Calculations on C on O's site next to Sn on Si's site in α-quartz SiO2 (P3221) (charge +1, spin 1/2, about C1 symmetry, nucleus: O with 2 Si at 1.62 Å, 3.04 Å from the atom with the most spin) with hybrid DFT (HSE06) (remark: this charge is never the stable one) yield a smallest-magnitude principal value of the ¹⁷O hyperfine tensor of -8.31 MHz, an intermediate-magnitude principal value of the ¹⁷O hyperfine tensor of -8.49 MHz, a largest-magnitude principal value of the ¹⁷O hyperfine tensor of -11.6 MHz and a core spin-polarisation contribution to A<sub>iso</sub>(¹⁷O) of 0.44 MHz.